Calculated properties

AuCaSr2 [No. 99]
functional: PBEsol
remark: doubtful
Fermi velocity averaged over the Fermi surface: 3.463 10⁵ m/s

RhY2Mg [No. 123]
functional: PBEsol
remark: doubtful
Fermi velocity averaged over the Fermi surface: 3.486 10⁵ m/s

CdMg3 [No. 221]
functional: HSE06
remark: doubtful
Fermi velocity averaged over the Fermi surface: 10.46 10⁵ m/s

RhIr [No. 59]
functional: r2SCAN
remark: doubtful
Fermi velocity averaged over the Fermi surface: 4.885 10⁵ m/s

PtAu2Zn [P4mm], on the lattice of NiAu2Zn
functional: r2SCAN
remark: doubtful: two programs disagree under PBEsol
Fermi velocity averaged over the Fermi surface: 10.52 10⁵ m/s

RhIr3 [No. 221]
functional: LDA
remark: doubtful
Fermi velocity averaged over the Fermi surface: 5.833 10⁵ m/s

ZrAuGe2 [P4/mmm]
functional: HSE06
remark: doubtful
Fermi velocity averaged over the Fermi surface: 7.111 10⁵ m/s

L12 Pt3Cr [No. 221], ε_biax = -0.75% in the (001) plane
functional: LDA
remark: doubtful
Fermi velocity averaged over the Fermi surface: 3.054 10⁵ m/s

PtMg [No. 123]
functional: HSEsol
remark: doubtful
Fermi velocity averaged over the Fermi surface: 12.69 10⁵ m/s

RuIrW2 [No. 65]
functional: LDA
remark: doubtful
Fermi velocity averaged over the Fermi surface: 5.546 10⁵ m/s

NiPtCuAl [Pmmm]
functional: SCAN
remark: doubtful
Fermi velocity averaged over the Fermi surface: 4.478 10⁵ m/s

CuAgSr2 [No. 160]
functional: LDA
remark: doubtful
Fermi velocity averaged over the Fermi surface: 4.622 10⁵ m/s

AuHf [No. 129], lattice parameters set to TaAu values
functional: MS2
remark: doubtful
Fermi velocity averaged over the Fermi surface: 4.025 10⁵ m/s

Ag3Ga [No. 187]
functional: HSE06
remark: doubtful
Fermi velocity averaged over the Fermi surface: 9.878 10⁵ m/s

ZnHf2N [No. 166], ε_biax = +1.2% in the (0001) plane
functional: r2SCAN+D3(BJ)-ATM
remark: doubtful
Fermi velocity averaged over the Fermi surface: 5.006 10⁵ m/s

GaIn [No. 123], lattice parameters set to InSn values
functional: PBEsol
remark: doubtful
Fermi velocity averaged over the Fermi surface: 12.06 10⁵ m/s

L12 Pd3Pt, ε_biax = -2% in the (001) plane
functional: optB86b-vdW
remark: doubtful
Fermi velocity averaged over the Fermi surface: 2.571 10⁵ m/s

L1₂-ordered AgPd3, ε_biax = -0.75% in the (001) plane
functional: PBEsol
remark: doubtful
Fermi velocity averaged over the Fermi surface: 3.127 10⁵ m/s

NaSrBa2 [No. 65], lattice parameters set to Ba2SrCa values
functional: LDA
remark: doubtful
Fermi velocity averaged over the Fermi surface: 2.899 10⁵ m/s

GaLiNiCa [No. 160]
functional: LDA
remark: doubtful
Fermi velocity averaged over the Fermi surface: 4.398 10⁵ m/s

NiMoTi2 [No. 123]
functional: SCAN+rVV10
remark: doubtful
Fermi velocity averaged over the Fermi surface: 2.978 10⁵ m/s

LaY2Cu [P4mm]
functional: BEEF-vdW
remark: doubtful
Fermi velocity averaged over the Fermi surface: 2.454 10⁵ m/s

IrRuSc2 [No. 123], lattice parameters set to Sc2RuNi values
functional: HSE06
Fermi velocity averaged over the Fermi surface: 8.769 10⁵ m/s

TaNbMo2 [Fm-3m]
functional: HSEsol+SOC
Fermi velocity averaged over the Fermi surface: 8.115 10⁵ m/s